DFT results

Al2Si2O7 [C2/c] by DFT (r2SCAN) -> density 3.19 g/cc, energy relative to the most stable decomposition products 8 meV per atom, E_coh per atom 6.46 eV/atom; vs experimental value: Al2Si2O7 (metakaolinite): density 2.6 g/cm³ (298 K)
W7HfRh16O48 [Fmmm] by DFT (r2SCAN) -> density 8.25 g/cc, energy relative to the most stable decomposition products 13 meV per atom, E_coh per atom 5.51 eV/atom
Pd3Ni8As4 [Fm-3m] by DFT (r2SCAN) -> density 9.75 g/cc, energy relative to the most stable decomposition products -15 meV per atom, E_coh per atom 4.33 eV/atom, DOS at the Fermi level 0.29 per eV per atom
YSbSe3 [Pnma] by r2SCAN+rVV10 -> density 5.21 g/cc, energy relative to the most stable decomposition products 29 meV per atom, E_coh per atom 4.26 eV/atom